Computed values

With HSE06, we obtain for aluminum on the zirconium site paired with yttrium on the zirconium site in monoclinic zirconia (charge -1, spin 1/2, about C1 symmetry, nucleus: Zr with 7 O at 2.03 to 2.33 Å, 3.72 Å from the atom with the most spin) (remark: this charge is never the stable one) a quadrupolar coupling constant of ⁹¹Zr of -28.5 MHz, an asymmetry parameter η of 0.21, a spin-up minus spin-down electron count in the atom's Voronoi cell of -0.001 electrons and a d-projected spin magnetization within the atom's PAW sphere of -0.001 electrons.
With r2SCAN on HSE06 geometries, we obtain for carbon on the oxygen site paired with nitrogen on the oxygen site in ordered Hf0.5Zr0.5O2 [Pc] (polar orthorhombic phase, Hf and Zr in alternate (001) planes, charge 0, spin 1/2, on the O site with 2 Hf and 2 Zr at a mean 2.19 Å and the O site with 2 Hf and 2 Zr at a mean 2.19 Å, about C1 symmetry, nucleus: Zr with 6 O at 2.01 to 2.77 Å, 1 N at 2.17 Å and 1 C at 2.20 Å, 2.2 Å from the atom with the most spin) a quadrupolar coupling constant of ⁹¹Zr of 64.6 MHz and a spin-up minus spin-down electron count in the atom's Voronoi cell of 0.005 electrons.
With PBEsol on HSE06 geometries, we obtain for lithium on the gallium site paired with zirconium on the gallium site in β-gallium oxide (charge +1, spin 1, on the Ga site with 4 O at a mean 1.84 Å and the Ga site with 6 O at a mean 2.00 Å, about C1 symmetry, nucleus: Zr with 6 O at 2.03 to 2.17 Å, part of the defect, 4.85 Å from the atom with the most spin) (remark: the sign means little, as η is near 1) a quadrupolar coupling constant of ⁹¹Zr of -35.4 MHz.
With PBEsol on HSE06 geometries, we obtain for an oxygen divacancy in zircon-type ZrSiO4 (charge -1, spin 1/2, about C2 symmetry, nucleus: Zr with 6 O at 2.23 to 2.32 Å, with the most spin) (remark: not checked against measurements; this charge is never the stable one) a quadrupolar coupling constant of ⁹¹Zr of -18.7 MHz.
Calculations on Zr on In's site next to interstitial O in bixbyite In2O3 [Ia-3] (charge 0, spin 1/2, on the In site with 6 O at a mean 2.19 Å, about C1 symmetry, nucleus: Zr with 7 O at 2.01 to 2.23 Å, part of the defect, 2.01 Å from the atom with the most spin) with DD-PBE0 on HSE06 geometries (remark: this charge is never the stable one) yield a quadrupolar coupling constant of ⁹¹Zr of 41.7 MHz and a spin-up minus spin-down electron count in the atom's Voronoi cell of -0.021 electrons.